Calculated properties

compound	space group	method	result
In5Pt3Sr2	Cmc2_1, no. 36	r2SCAN	⟨V_Bader⟩(Sr) 18.2 Å^3; ⟨V_Bader⟩(Pt) 28.1 Å^3; ⟨V_Bader⟩(In) 22.0 Å^3
NaK3Si4	P2_1/c, no. 14	r2SCAN	⟨V_Bader⟩(K) 24.4 Å^3; ⟨V_Bader⟩(Na) 11.6 Å^3; ⟨V_Bader⟩(Si) 38.8 Å^3